Within r2SCAN meta-GGA, Zr substituting for Lu in LuCuO2 (space group R-3m) (1 in 7) is found to have a ΔE_sub of 1.97 eV.
A substitutional indium impurity at the zinc site in monoclinic ZnSr2NSb (space group #11) (1 in 8) was studied in HSE06 hybrid DFT (remark: doubtful: it includes the strain energy of another functional's geometry), where its ΔE_sub equals 1.43 eV.
Within optPBE-vdW, a substitutional sodium impurity at the strontium site (site 3 of 3) in delta-SrSiO3 (1 in 6) (remark: doubtful: it includes the strain energy of another functional's geometry) is found to have a ΔE_sub of 4.92 eV.
Within HSE06 hybrid DFT, a substitutional sulfur impurity at the arsenic site (site 1 of 2) in trigonal In4P3As (space group #156) (1 in 6) (remark: doubtful: it includes the strain energy of another functional's geometry) is found to have a ΔE_sub of 0.39 eV.
Y substituting for Zr in HfZrTiPd4As4 (space group Pm) (1 in 4) was studied in HSE06 hybrid DFT (remark: doubtful: it includes the strain energy of another functional's geometry), where its ΔE_sub equals -0.14 eV.
Within DFT (PBEsol), a substitutional lead impurity at the aluminum site in tetragonal Y-Cu-Zn-Al compound Y2Cu3Zn4Al (space group #115) (1 in 4) is found to have a ΔE_sub of 0.81 eV.
Within r2SCAN meta-GGA, a substitutional bismuth impurity at the lead site (7-fold site) in monoclinic lead zirconium titanium oxide (Pb3Zr2TiO9) (space group #8) (1 in 9) is found to have a ΔE_sub of 1.92 eV.
In substituting for Ta in B-Ta2O5 (space group C2/c) (1 in 8) was studied in PET-OMat-S (machine-learned potential), where its ΔE_sub equals 8.61 eV.
Within r²SCAN+SOC, a substitutional lead impurity at the zirconium site (site 1 of 3) in monoclinic Zr5P2Se4 (space group #12) (1 in 15) (remark: doubtful: it includes the strain energy of another functional's geometry) is found to have a ΔE_sub of 3.52 eV.
Within r2SCAN meta-GGA, a substitutional phosphorus impurity at the germanium site in monoclinic Sn2GeSi2 (space group #12) (1 in 6) is found to have a ΔE_sub of 0.30 eV.
A substitutional potassium impurity at the barium site in cubic Ba-Mn-Al compound BaMnAl3 (space group #221) (1 in 8) was studied in HSE06 hybrid DFT (remark: doubtful: it includes the strain energy of another functional's geometry), where its ΔE_sub equals 1.50 eV.
Within DFT (PBEsol), Cd substituting for Ca in CaFeCoC2 (space group I-4m2) (1 in 5) is found to have a ΔE_sub of 2.98 eV.
P substituting for S (5-fold site) in SrYCuS3 (space group Cmcm) (1 in 18) was studied in DFT (PBEsol), where its ΔE_sub equals 2.65 eV.
Within r²SCAN+D3(BJ), Au substituting for Bi (3-fold site) in laitakarite (Bi4Se3) (space group R-3m) (1 in 16) is found to have a ΔE_sub of 1.09 eV.
Mo substituting for Zr in 1T-ZrTe2 (space group P-3m1) (1 in 9) was studied in PET-OMat-S (machine-learned potential) (remark: doubtful: it includes the strain energy of another functional's geometry), where its ΔE_sub equals 2.89 eV.
Yb substituting for Sc in LiScAuAl (space group F-43m) (1 in 8) was studied in PET-OMat-S (machine-learned potential), where its ΔE_sub equals 0.14 eV.
A substitutional oxygen impurity at the sulfur site (next to 2 Mo and 1 W) in orthorhombic tungsten titanium molybdenum sulfide (W2TiMoS8) (space group #25) (1 in 32) was studied in DFT (PBEsol) (remark: doubtful: it includes the strain energy of another functional's geometry), where its ΔE_sub equals -1.12 eV.
Within DFT (PBEsol), a substitutional vanadium impurity at the lead site in cubic calcium lead fluoride (CaPbF6) (space group #225) (1 in 4) is found to have a ΔE_sub of -4.26 eV.
Ag substituting for Ti (site 2 of 3) in MgTi5Ni6 (space group C2/m) (1 in 10) was studied in DFT (PBEsol), where its ΔE_sub equals 0.32 eV.
A substitutional nickel impurity at the aluminum site in tetragonal Ag-Al-Sn compound Ag9Al2Sn (space group #123) (1 in 4) was studied in MACE-MPA-0 (machine-learned potential), where its ΔE_sub equals 0.88 eV.
Within DFT (PBEsol), a substitutional silicon impurity at the gallium site in tetragonal gold gallium selenide (AuGa2Se4) (space group #111) (1 in 8) is found to have a ΔE_sub of 0.14 eV.
A substitutional zinc impurity at the copper site in cubic Cu6YO8Cl (space group #225) (1 in 12) was studied in DFT (PBEsol), where its ΔE_sub equals -1.34 eV.
A substitutional vanadium impurity at the titanium site (site 6 of 6) in trigonal Ti2CN (space group #156) (1 in 24) was studied in r2SCAN meta-GGA, where its ΔE_sub equals 1.34 eV.
Within PET-OMat-S (machine-learned potential), Sb substituting for Sn in ZrPt6Sn (space group P4/mmm) (1 in 4) is found to have a ΔE_sub of 0.96 eV.